Simulation summary

When RhAu2Sc3 in P4/mmm is calculated with HSE06, the N(E) within ~0.2 eV of E_F is 0.478 states/eV per atom.

When VTi2Si2 in P4/mbm (under uniaxial strain of -1% in the [110] direction) is calculated with PBEsol, the N(E) within ~0.2 eV of E_F is 0.535 states/eV per atom, the energy difference ΔE with respect to the unstrained lattice is 1.225 meV/atom and the uniaxial stress σ (positive in tension) is -2.846 GPa.